{"compound": "wurtzite LiF", "system": "under biaxial strain of +2% in the (0001) plane", "method": "PBE0@PBE", "calculated band gap [eV]": 10.51, "experiment": "unstrained LiF (Fm-3m): band gap = 13.6 eV (direct)"}
{"compound": "BiSb3Se2Te4", "system": "2D slab, uniaxial Δa/a_0 = +1%, with a the shortest lattice vector", "method": "HSE06@PBE", "ionization potential [eV]": 5.20}
{"compound": "ordered MoSe0.25Te1.75", "space_group": "P3m1", "method": "optB88-vdW", "hole mass (harmonic mean over directions) [m_e]": 1.552}
{"compound": "fluorite SiO2", "method": "HSE06@PBE", "calculated band gap [eV]": 3.19, "experiment": "SiO2 (phase not stated): band gap = 9.0 eV (300 K)"}
{"compound": "Ti2Ta2Al5Ni", "space_group": "P4mm", "method": "r2SCAN", "density of states within about 0.2 eV of the Fermi level [states/eV per atom]": 0.544}
{"compound": "Al5In", "space_group": "P2/m", "system": "uniaxial strain ∥ [001]: +2.4%", "method": "PBE", "uniaxial stress, positive in tension [GPa]": 2.822}
{"compound": "VWO5", "space_group": "I4mm", "method": "revPBE", "density of states within about 0.2 eV of the Fermi level [states/eV per atom]": 0.311}
{"compound": "ordered Ba0.2Sr0.8", "space_group": "R-3m", "method": "r2SCAN", "formation energy [eV per atom]": 0.01}
{"compound": "In2O3", "space_group": "Pbcn", "method": "SCAN", "remark": "doubtful", "hole mass (harmonic mean over directions) [m_e]": 2.056}
{"compound": "vacancy-ordered double perovskite SnRb2Br6", "system": "lattice parameters set to K2SnBr6 values", "method": "PBEsol", "Poisson's ratio (Hill average)": 0.292, "longitudinal speed of sound in a polycrystal [km/s]": 2.425, "transverse speed of sound in a polycrystal [km/s]": 1.315, "elastic Debye temperature [K]": 137.0}
{"compound": "MoHfCN", "space_group": "P-6", "system": "pressurized to 4 GPa", "method": "r2SCAN", "volume [Å³ per atom]": 11.7}
{"compound": "MoSSe", "space_group": "P-3m1", "method": "rev-vdW-DF2", "density [g/cm³]": 6.055, "mean distance to the nearest neighbour [Å]": 2.467, "lattice constant a [Å]": 3.225, "lattice constant c [Å]": 12.60, "mean distance from the Mo site to its 6 nearest neighbours [Å]": 2.494}